{"compound": "second intermediate in the aqueous cleavage of the Si-O bond of Si(OH)3-OB(OH)2 (a cluster model of borosilicate glass) by HF2⁻", "system": "3 further explicit waters, etchant at 1 mol/L, associative path; at this point: adduct", "method": "B3LYP-D4/C-PCM", "Si–O distance to the leaving group [Å]": 1.991, "silicon–fluorine distance in the new bond [Å]": 1.680, "∠(new ligand–central atom–leaving group) [degrees]": 178}